DFT results

Q: What does r2SCAN+D3(BJ) give for BiSbSeTe2 [R3m]?
A: The average electron effective mass is 0.13 mₑ.

Q: What does DFT-LDA give for a sheet of WMoSe4 [Pmma] (1 layer) (remark: doubtful)?
A: The average electron effective mass is 0.63 mₑ.

Task: estimate the r2SCAN meta-GGA result for monoclinic ordered BiSbTe₂.₅Se₀.₅ [Cm].
Answer: average electron effective mass 0.15 mₑ

Q: What does GGA-PBE give for MgTiO3 [R32]?
A: The average electron effective mass is 2.16 mₑ.

Task: estimate the PBE+D3(BJ) result for hexagonal InTe [P6₃/mmc] (remark: doubtful: the gap is so narrow that the bands may be inverted).
Answer: average electron effective mass 0.25 mₑ
Experimentally, InTe (tetragonal, I4/mcm) has an electron mass of 0.09 m_e.

Q: What does GGA-PBE give for rhombohedral ordered Mg₀.₅Cd₀.₂₅Zn₀.₂₅O [R3m]?
A: The average electron effective mass is 0.24 mₑ.

Task: estimate the DFT-LDA result for tetragonal ordered LuSi₂Ta₀.₅Nb₀.₅O₈ [P4̄m2].
Answer: average electron effective mass 1.88 mₑ

Task: estimate the GGA-PBE result for AlGa3NAs3 [Cm] (remark: doubtful: the gap is so narrow that the bands may be inverted).
Answer: average electron effective mass 0.04 mₑ

Task: estimate the DFT-LDA result for AlInGa2O6 [R3].
Answer: average electron effective mass 0.26 mₑ

Q: What does r2SCAN meta-GGA give for monoclinic InAl₅P₃As₃ [Cm] (remark: doubtful)?
A: The average electron effective mass is 0.33 mₑ.

Q: What does GGA-PBEsol give for monoclinic ordered Al₀.₆₂₅In₀.₁₂₅Ga₀.₂₅P₀.₂₅As₀.₇₅ [Pm] (remark: doubtful)?
A: The average electron effective mass is 0.34 mₑ.

Task: estimate the GGA-PBE result for monoclinic H₂YGaO₄ [Pm].
Answer: average electron effective mass 0.39 mₑ

Q: What does DFT-LDA give for rhombohedral ordered ScIn₀.₅Ga₀.₅O₃ [R3]?
A: The average electron effective mass is 0.43 mₑ.

Task: estimate the PBE+D3(BJ) result for monoclinic GaIn₂Se₃ [Cm].
Answer: average electron effective mass 0.08 mₑ

Task: estimate the AM05 result for monoclinic AlScGaIn₃N₆ [Cm].
Answer: average electron effective mass 0.16 mₑ

Q: What does r2SCAN+rVV10 give for BN [Fmm2]?
A: The average electron effective mass is 0.46 mₑ.

Q: What does GGA-PBE give for monoclinic ordered HgIn₀.₅Ga₁.₅Se₄ [C2]?
A: The average electron effective mass is 0.12 mₑ.

Task: estimate the GGA-PBEsol result for Sn2SiGeO8 [Immm].
Answer: average electron effective mass 0.22 mₑ

Q: What does GGA-PBEsol give for Ge2Hf3SiN8 [Pm]?
A: The average electron effective mass is 0.42 mₑ.

Q: What does PBEsol+D3(BJ) give for In2Ga2Se3Te [Pm] (remark: doubtful: the gap is so narrow that the bands may be inverted)?
A: The average electron effective mass is 0.06 mₑ.

Q: What does r2SCAN meta-GGA give for monoclinic ordered Ga₀.₃₇₅Al₀.₆₂₅Sb [Cm]?
A: The average electron effective mass is 0.08 mₑ.

Task: estimate the rev-vdW-DF2 result for a sheet of GeCrTe3 [R-3] (1 layer) (remark: doubtful: the gap is so narrow that the bands may be inverted).
Answer: average electron effective mass 0.71 mₑ

Q: What does rSCAN give for In2BiGaO6 [R3]?
A: The average electron effective mass is 0.56 mₑ.

Q: What does PBE+U give for monoclinic Cr₂NiMgO₈ [C2/m]?
A: The average electron effective mass is 2.06 mₑ.

Q: What does GGA-PBEsol give for orthorhombic In₂Sc₃YN₆ [Pmmm]?
A: The average electron effective mass is 0.27 mₑ.

Q: What does GGA-PBE give for tetragonal SnBaO₃ [I4/mcm]?
A: The average electron effective mass is 0.13 mₑ.
Experimentally, SnBaO3 (Pm-3m) has an electron mass of 0.35 m_e (film, 9e+19 carriers per cm³, La-doped, heteroepitaxial on SrTiO3, IR spectroscopy).

Task: estimate the GGA-PBEsol result for rhombohedral CdPbSSe [R3m].
Answer: average electron effective mass 0.21 mₑ

Task: estimate the PBE+D3(BJ) result for a sheet of hexagonal ordered In₀.₅Ga₀.₅Te [P6₃mc] (3 monolayers).
Answer: average electron effective mass 0.27 mₑ

Task: estimate the rev-vdW-DF2 result for GeTiO3 [R-3].
Answer: average electron effective mass 1.55 mₑ

Q: What does DFT-LDA give for monoclinic HgCd₂Cl₆ [C2/m]?
A: The average electron effective mass is 0.34 mₑ.

Task: estimate the GGA-PBE result for Cs2KScH6 [Fm-3m].
Answer: average electron effective mass 0.83 mₑ

Q: What does PBE+D4 give for tetragonal Na₂KSbS₄ [I4̄2m]?
A: The average electron effective mass is 0.89 mₑ.